WBe2C2 [P63/mmc, No. 194] / r2SCAN / volume per atom 8.1 Å³/atom
Ni2BeSi [P21, No. 4] / r2SCAN / mass density 6.42 g/cm^3 / energy relative to the most stable decomposition products -22 meV/atom / atomization energy per atom 4.96 eV per atom / electronic DOS g(E_F) 0.25 per eV per atom
molybdenum pentoxide [C2/c, No. 15] / r²SCAN+U / mean altermagnetic band splitting 0.280 eV
CaBr2F8 [I422, No. 97] / diffusion Monte Carlo on cohesion (with LDA's fixed nodes) / atomisation energy per atom calculated with diffusion QMC 2.67 eV per atom
FePdAs3Se [P21, No. 4] / PBEsol / formation enthalpy -0.33 eV per atom
Sc3Nb2Ge3 [P63/mcm, No. 193] / r2SCAN / volume per atom 18.5 Å³/atom
(101)-oriented Cr2Mn3 surface [I4/mmm, No. 139] / r²SCAN+rVV10 / electron work function 4.01 eV
MnVO3 [Pnma, No. 62] / r²SCAN+U / B_0 107 GPa
ZnBeTe2 [Pca21, No. 29] / r²SCAN+rVV10 / volume per atom 25.1 Å³/atom
SnSb2O7 [C2221, No. 20] / r²SCAN+rVV10 / volume per atom 11.7 Å³/atom
Ca3Sc [P4/nmm, No. 129] / r2SCAN / formation enthalpy 0.04 eV per atom
Cr2MnGe [P4/mmm, No. 123] / r2SCAN / volume per atom 14.5 Å³/atom
ThPt3 [Pm-3m] / r2SCAN / B_0 188 GPa
Ba(VO)2(PO4)2·4H2O [P-1, No. 2] / r²SCAN+U / shear modulus 40 GPa / E 102 GPa
FeRu3Al2 [P-3m1, No. 164] / r2SCAN / shear modulus 129 GPa / E 325 GPa
Si3BP5 [P-4] / r²SCAN+rVV10 / magnetic moment per atom 0.00 μB/atom
ZnSnS [P-3m1, No. 164] / r²SCAN+rVV10 / mass density 4.73 g/cm^3 / energy relative to the most stable decomposition products 308 meV/atom / atomization energy per atom 3.08 eV per atom / electronic DOS g(E_F) 0.19 per eV per atom
Sc2ZrFe4Ru2Sb3 [I4/mmm, No. 139] / PBEsol / magnetic moment per atom 0.00 μB/atom
(100)-oriented CoZn2Sn surface [P42/mnm, No. 136], nonmagnetic calculation / PBEsol / surface energy σ 1.22 J/m2
Sr3CoNbN4 [Pnna, No. 52] / r2SCAN (remark: the magnetic order is undecided) / maximum local magnetic moment 1.70 Bohr magnetons / saturation magnetic polarisation J_s 0.00 T / energy by which FM order is favored over the best competing order 0.0 meV per magnetic atom
silica [I-42d, No. 122] / PBE0 / formation enthalpy -2.91 eV per atom [measured: SiO2 (alpha quartz, P3121): formation enthalpy -910.94 kJ/mol, or -3.1471 eV/atom]
CuCr2O6 [P42/mnm] / r²SCAN+U+rVV10 / maximum local magnetic moment 1.51 Bohr magnetons / saturation magnetic polarisation J_s 0.14 T / absolute value of the spin polarization at E_F 100 % / energy by which FM order is favored over the best competing order -82 meV per magnetic atom
molybdenum monosulfide [Pnma, No. 62] / r²SCAN+rVV10 / mass density 6.25 g/cm^3 / energy relative to the most stable decomposition products 14 meV/atom / atomization energy per atom 5.27 eV per atom
In4Si [P-43m, No. 215] / r2SCAN / mass density 5.92 g/cm^3 / energy relative to the most stable decomposition products 251 meV/atom / atomization energy per atom 2.60 eV per atom / electronic DOS g(E_F) 0.24 per eV per atom